First-principles data

La2Ir4AsP3 (P-4m2), neutral Ir interstitial, 30-atom cell / r²SCAN+D3(BJ)-ATM / near-Fermi-level density of states (DOS, window half-width ≈ 0.4 eV): 0.381 states/eV per atom
TaNbC2 (P4/nmm), Hf substituting for Nb, 1 in 8 / HSE06 hybrid DFT / near-Fermi-level density of states (DOS, window half-width ≈ 0.4 eV): 0.268 states/eV per atom
Y2CuZnAs2O2 (P-4m2), Ag_{Zn}, site fraction 1/4 / HSE12 / near-Fermi-level density of states (DOS, window half-width ≈ 0.4 eV): 0.148 states/eV per atom
HfCo4Ga3 (P4/mmm), W substituting for Hf, 1 in 4 / vdW-DF-C09 / near-Fermi-level density of states (DOS, window half-width ≈ 0.4 eV): 0.739 states/eV per atom / spin polarization near the Fermi level: 7.17 % / net μ_spin per cell: 3.824 Bohr magnetons / maximum spin magnetic moment on a single atom: 0.250 Bohr magnetons
Zr2NiAsP (P6_3/mmc), neutral Ni_{As}, 30 atoms per supercell / DFT (PBEsol) / near-Fermi-level density of states (DOS, window half-width ≈ 0.4 eV): 0.423 states/eV per atom
TiAu4 (C2/m), Co_{Ti}, site fraction 1/6 / DFT (PBEsol) / near-Fermi-level density of states (DOS, window half-width ≈ 0.4 eV): 0.558 states/eV per atom / spin polarization near the Fermi level: -16.35 % / net μ_spin per cell: 2.605 Bohr magnetons / maximum spin magnetic moment on a single atom: 1.943 Bohr magnetons
Ti3Co4Zn (R-3m) / DFT (PBEsol) / near-Fermi-level density of states (DOS, window half-width ≈ 0.4 eV): 0.756 states/eV per atom / spin polarization near the Fermi level: 23.69 % / maximum spin magnetic moment on a single atom: 0.603 Bohr magnetons
ScRh2PtB (P2/m) / r2SCAN meta-GGA / near-Fermi-level density of states (DOS, window half-width ≈ 0.4 eV): 0.142 states/eV per atom
Hf3Zr3TiN7 (I4mm), C_{N} (site 5 of 7), 14.3% C substitution / HISS / near-Fermi-level density of states (DOS, window half-width ≈ 0.4 eV): 0.264 states/eV per atom
ZrCo3Si2 (P6/mmm), neutral C_{i}, 36 atoms per supercell / HSE06 hybrid DFT / near-Fermi-level density of states (DOS, window half-width ≈ 0.4 eV): 0.294 states/eV per atom
Ni4GeSi (P4mm), Pt_{Ni} (12-fold site), site fraction 1/16 / HSE03 / near-Fermi-level density of states (DOS, window half-width ≈ 0.4 eV): 0.209 states/eV per atom
6R-TaSe2, Si_{Se} (site 3 of 4), site fraction 1/16 / rVV10 / near-Fermi-level density of states (DOS, window half-width ≈ 0.4 eV): 0.506 states/eV per atom